First-principles data

r2SCAN+rVV10 on rev-vdW-DF2 geometries run on clean Al(111) single-crystal surface, ordered monolayer of the amine C6H7N (R-NH2 → RNH2*, R = phenyl), 4.15 molecules per nm², 2 per cell (remark: not checked against measurements) finished: work function of the uncoated surface = 4.15 eV